With r²SCAN, we obtain for an O atom (bonded to 3 In and 1 Zn at 1.96 to 2.28 Å) in amorphous InGaZnO4 of low density (5.53 g/cm³) (defect-free, quenched sample 2) (remark: such values missed their lab check; a learned potential made the glass) a C_Q (e²qQ/h) of ¹⁷O of 2.66 MHz and an EFG tensor asymmetry of 0.46.